First-principles data

## HfSiO$_{4}$ (space group I4$_{1}$/amd), H$_{\mathrm{i}}$-N$_{\mathrm{O}}$, in its lowest form at each charge
HSE06 results
remark: not checked against measurements
relaxation volume (charge +2, Fermi level at the valence band top): 4.7 Å³
relaxation volume (charge +2, Fermi level at the conduction band bottom): 12.6 Å³
slope of the formation energy with tensile biaxial strain in the (001) plane (charge +2, Fermi level at the valence band top): -50 meV/%
slope of the formation energy with tensile strain under uniaxial stress along [100] (charge +2, Fermi level at the valence band top, minimum over orientations): -49 meV/%
slope of the formation energy with tensile strain under uniaxial stress along [100] (charge +2, Fermi level at the valence band top, maximum over orientations): 1 meV/%